Computed values

| Compound | Space group | System | Functional | Remark | Result | lab value |
|---|---|---|---|---|---|---|
| (10-13) Ta$_{3}$C$_{2}$ surface | No. 164 | - | r²SCAN | - | specific surface energy 2.51 J/m2 | - |
| Ta$_{5}$WAs$_{2}$ | No. 123 | nonmagnetic calculation | r²SCAN | - | V/N 16.9 Å³ per atom | - |
| (112) ScPt$_{5}$Si surface | No. 123 | - | PBEsol | - | electron work function 5.17 eV | - |
| Ho2ScHfB8 | P6/mmm | - | PBEsol | - | bulk elastic modulus 202 GPa | - |
| Zn$_{2}$Ga$_{2}$O$_{5}$ | No. 160 | N dopant on an O site ($\mathrm{N_{O}}$) | the study of a defect (r2SCAN, against HSE06's band edges) | - | defect formation energy at mid-gap under the most favorable growth conditions 1.92 eV | - |
| stannite Cu$_{2}$BeSnS$_{4}$ | - | - | DD-r2SCANH with spin-orbit coupling | - | difference between the lowest direct and fundamental band gaps (E$_{dir}$ − E$_{g}$) in DD-r2SCANH 0.00 eV | - |
| Mn9Pd10Ge8 | R3m | - | r²SCAN | - | density 8.69 g/cm3; E$_{hull}$ (compound itself excluded from the hull) 25 meV atom⁻¹; E$_{coh}$ per atom 4.14 eV atom⁻¹; electronic density of states at the Fermi level N(E$_{F}$) 0.22 per eV per atom | - |
| BiInO$_{2}$F$_{2}$ | No. 13 | - | r2SCAN+rVV10 | - | bulk elastic modulus 107 GPa | - |
| orthorhombic LuFeO3 | Pnma | - | r2SCAN+U | - | magnetization M 0.00 Bohr magnetons per atom | saturation moment per atom = 0.0108 μB (orthoferrite, in a saturating field, weak ferromagnetic moment of canted antiferromagnet) |
| Ca$_{3}$SnTe$_{4}$ | No. 221 | - | HSE06 | - | computed energy gap 0.70 eV | - |
| (10-10) NiCuSb$_{2}$ surface | No. 164 | slab: large | r²SCAN | - | r2SCAN-calculated hydrogen adsorption energy ΔE_H 0.00 eV; r²SCAN adsorption energy of CO -0.79 eV; r2SCAN adsorption energy of H relative to that of CO 0.79 eV | - |
| (310) Ti$_{3}$TaN$_{4}$ surface | No. 221 | - | r2SCAN+rVV10 | - | specific surface energy 2.31 J/m2 | - |
| (0001) YThBeAl$_{2}$Si$_{3}$ surface | No. 186 | - | r²SCAN | on the second side of (0001), next to Al | ΔE‡_diss from H$_{2}$(g) (r²SCAN) 0.81 eV; H$_{2}$ dissociation TS energy (r2SCAN) 0.81 eV; r2SCAN dissociative adsorption energy of H$_{2}$ (adjacent fragments) -0.44 eV | - |
| (0001) Zr$_{2}$BN surface | No. 166 | - | r²SCAN | - | specific surface energy 2.28 J/m2 | - |
| Sr$_{2}$CaO$_{3}$ | No. 12 | La dopant on a Sr site ($\mathrm{La_{Sr}}$) | the study of a defect in HSE06 (with r2SCAN+rVV10's lattice and size correction) | - | lanthanum donor binding energy below the conduction band edge with the HSE06 hybrid functional 0.14 eV; depth of the deepest CTL from the closest band edge (HSE06 hybrid functional) 0.14 eV | - |
| Bi$_{8}$Ga$_{14}$ZrRuO$_{36}$ | No. 3 | - | r2SCANh | - | magnetization M 0.00 Bohr magnetons per atom | - |
| (010) Na$_{2}$SnGeP$_{2}$ surface | No. 31 | - | r2SCAN+rVV10 | may be polar | specific surface energy 0.77 J/m2 | - |
| Al2AsSCl | Pmm2 | - | r2SCAN+rVV10 | - | magnetization M 0.00 Bohr magnetons per atom | - |
| TiTaOs$_{2}$ | No. 225 | - | r²SCAN | - | bulk elastic modulus 286 GPa | - |
| thortveitite-type Mg$_{2}$As$_{2}$O$_{7}$ | No. 12 | - | HSE06 | - | computed E$_{g}$ (direct) 5.58 eV; density 3.96 g/cm3; E$_{hull}$ (compound itself excluded from the hull) -4 meV atom⁻¹ | density = 4.004 g/cm³ (thortveitite type, X-ray density) |
| Ba$_{3}$AuI$_{5}$ | No. 62 | - | r2SCAN+rVV10 | - | V/N 39.8 Å³ per atom | - |
| (021) SrPd$_{3}$O$_{6}$ surface | No. 65 | - | r²SCAN | - | specific surface energy 0.84 J/m2 | - |
| Ba7Ca8Ni(O2)16 | P1 | - | PBE0 | - | V/N 14.9 Å³ per atom | - |
| Fr2Mo2O7 | P-1 | - | r²SCAN | - | density 4.91 g/cm3; E$_{hull}$ (compound itself excluded from the hull) 16 meV atom⁻¹ | - |